Simulation summary

With PBEsol, we obtain for BeCd₂Zn₅Te₈ (No. 160) a directional harmonic mean hole mass ⟨1/m_h*⟩⁻¹ of 0.246 m0, an isotropic shear modulus μ (Hill approximation) of 21.37 GPa, a modulus of elasticity (Hill average) of 55.86 GPa, a single-crystal elastic constant C11 of 78.90 GPa and a single-crystal elastic constant C12 of 32.41 GPa. Calculations on NaLi3Cu4S4 (C2/m) with r2SCAN yield a directional harmonic mean hole mass ⟨1/m_h*⟩⁻¹ of 0.348 m0, a highest zone-center phonon frequency of the computed cell of 354.2 cm⁻¹ and an alloy formation enthalpy from the P63/mmc parent compounds NaCuS and LiCuS of 5.868 meV/atom. With PBEsol, we obtain for ScInNb2O8 (P2) (remark: doubtful) a directional harmonic mean hole mass ⟨1/m_h*⟩⁻¹ of 2.491 m0. Calculations on Sb₂SO₆ (No. 15) with AK13 yield a directional harmonic mean hole mass ⟨1/m_h*⟩⁻¹ of 1.350 m0. Calculations on CsTl₂InCl₆ (No. 146) with PBEsol yield a directional harmonic mean hole mass ⟨1/m_h*⟩⁻¹ of 2.005 m0, an isotropic shear modulus μ (Hill approximation) of 3.51 GPa, a modulus of elasticity (Hill average) of 9.82 GPa, a single-crystal elastic constant C11 of 24.83 GPa and a single-crystal elastic constant C12 of 20.07 GPa. Calculations on MgB₂Se₃S (No. 8) with PBEsol yield a directional harmonic mean hole mass ⟨1/m_h*⟩⁻¹ of 0.499 m0, an isotropic shear modulus μ (Hill approximation) of 22.07 GPa, a modulus of elasticity (Hill average) of 54.90 GPa, a highest zone-center phonon frequency of the computed cell of 734.7 cm⁻¹, an alloy formation enthalpy from the I4/m parent compounds MgB₂S₄ and MgB₂Se₄ of 2.523 meV/atom and a polycrystalline Poisson's ratio ν (Hill average) of 0.244. Calculations on Ti₂Si₃C₅ (No. 156) with r2SCAN-L (remark: doubtful) yield a directional harmonic mean hole mass ⟨1/m_h*⟩⁻¹ of 2.070 m0. Calculations on ordered Al₀.₇₅In₀.₂₅Se₂ (No. 8) with r2SCAN+D3(BJ) yield a directional harmonic mean hole mass ⟨1/m_h*⟩⁻¹ of 0.608 m0 and a highest zone-center phonon frequency of the computed cell of 368.1 cm⁻¹. Calculations on Li₂InAlTe₄ (No. 82) with HSE12 yield a directional harmonic mean hole mass ⟨1/m_h*⟩⁻¹ of 0.474 m0, an isotropic shear modulus μ (Hill approximation) of 13.63 GPa, a modulus of elasticity (Hill average) of 35.29 GPa, a single-crystal elastic constant C11 of 39.93 GPa, a single-crystal elastic constant C12 of 19.38 GPa and a single-crystal elastic constant C13 of 24.47 GPa. With LDA, we obtain for Rb₂LuGaBrCl₅ (No. 1) a directional harmonic mean hole mass ⟨1/m_h*⟩⁻¹ of 0.736 m0. With r2SCAN, we obtain for LiGaTe₂ (No. 115) (remark: doubtful) a directional harmonic mean hole mass ⟨1/m_h*⟩⁻¹ of 0.384 m0. Calculations on Ag₂CdZn₃Al₂S₈ (No. 1) with r2SCAN (remark: doubtful) yield a directional harmonic mean hole mass ⟨1/m_h*⟩⁻¹ of 0.792 m0. Calculations on Al₂Ga₂SiO₈ (No. 12) with r2SCAN+D3(BJ)-ATM yield a directional harmonic mean hole mass ⟨1/m_h*⟩⁻¹ of 3.509 m0. Calculations on TiPt₂S₂Se₄ (No. 8) with r2SCAN+D3(BJ) yield a directional harmonic mean hole mass ⟨1/m_h*⟩⁻¹ of 0.614 m0. With LDA, we obtain for Al₂In₂BiAsSb₂ (No. 42) (remark: doubtful: the gap is so narrow that the bands may be inverted) a directional harmonic mean hole mass ⟨1/m_h*⟩⁻¹ of 0.051 m0. With PBEsol, we obtain for Cd₂BeSeTe₂ (No. 156) a directional harmonic mean hole mass ⟨1/m_h*⟩⁻¹ of 0.213 m0, an isotropic shear modulus μ (Hill approximation) of 18.07 GPa, a modulus of elasticity (Hill average) of 48.25 GPa, a single-crystal elastic constant C11 of 72.42 GPa and a single-crystal elastic constant C12 of 32.89 GPa. Calculations on Sc2Te3 (R-3c) with r2SCAN yield a directional harmonic mean hole mass ⟨1/m_h*⟩⁻¹ of 0.187 m0. With HLE16, we obtain for Li₃YSc₂S₃Te₃ (No. 157) a directional harmonic mean hole mass ⟨1/m_h*⟩⁻¹ of 0.473 m0. With r2SCAN+D3(BJ), we obtain for In₃GaTeSeS₂ (No. 6) a directional harmonic mean hole mass ⟨1/m_h*⟩⁻¹ of 0.897 m0. With TASK, we obtain for CdIn₂SiN₄ (No. 121) a directional harmonic mean hole mass ⟨1/m_h*⟩⁻¹ of 0.978 m0. With optB88-vdW, we obtain for Li₂MgZnH₆ (No. 146) a directional harmonic mean hole mass ⟨1/m_h*⟩⁻¹ of 1.989 m0. Calculations on MgIn₂Cl₄ (No. 12) with r2SCAN yield a directional harmonic mean hole mass ⟨1/m_h*⟩⁻¹ of 1.144 m0 and a highest zone-center phonon frequency of the computed cell of 291.9 cm⁻¹. Calculations on MgZnGe₂As₄ (No. 82) with r2SCAN yield a directional harmonic mean hole mass ⟨1/m_h*⟩⁻¹ of 0.137 m0. Calculations on Ca₆GeO₈ (No. 225) with r2SCAN+D3(BJ)-ATM yield a directional harmonic mean hole mass ⟨1/m_h*⟩⁻¹ of 1.482 m0. With N12, we obtain for CsKZnSiTe₄ (No. 23) a directional harmonic mean hole mass ⟨1/m_h*⟩⁻¹ of 0.528 m0, a highest zone-center phonon frequency of the computed cell of 361.1 cm⁻¹ and an alloy formation enthalpy from the I4̄2m parent compounds Cs₂ZnSiTe₄ and K₂ZnSiTe₄ of 8.741 meV/atom. Calculations on Pb3MgS2Se2 (R-3m) with TASK yield a directional harmonic mean hole mass ⟨1/m_h*⟩⁻¹ of 0.231 m0. Calculations on NaLi2P (R3m) with LDA (remark: doubtful) yield a directional harmonic mean hole mass ⟨1/m_h*⟩⁻¹ of 0.382 m0. Calculations on Cs3Rb5Se4 (Pm) with HLE16 (remark: doubtful) yield a directional harmonic mean hole mass ⟨1/m_h*⟩⁻¹ of 3.128 m0. With r2SCAN, we obtain for SrSnSSe (No. 25) (remark: doubtful) a directional harmonic mean hole mass ⟨1/m_h*⟩⁻¹ of 0.141 m0. With vdW-DF3-opt2, we obtain for SrCd₂F₆ (No. 162) a directional harmonic mean hole mass ⟨1/m_h*⟩⁻¹ of 3.424 m0, an isotropic shear modulus μ (Hill approximation) of 18.34 GPa, a modulus of elasticity (Hill average) of 49.73 GPa, a single-crystal elastic constant C11 of 97.65 GPa and a single-crystal elastic constant C12 of 60.82 GPa. Calculations on SrLiAs (No. 187) with PBEsol yield a directional harmonic mean hole mass ⟨1/m_h*⟩⁻¹ of 0.505 m0, an isotropic shear modulus μ (Hill approximation) of 28.96 GPa, a modulus of elasticity (Hill average) of 70.28 GPa, a single-crystal elastic constant C11 of 95.17 GPa and a single-crystal elastic constant C12 of 23.75 GPa. Calculations on BeO₂ (No. 205) with HLE16 (remark: doubtful) yield a directional harmonic mean hole mass ⟨1/m_h*⟩⁻¹ of 1.308 m0.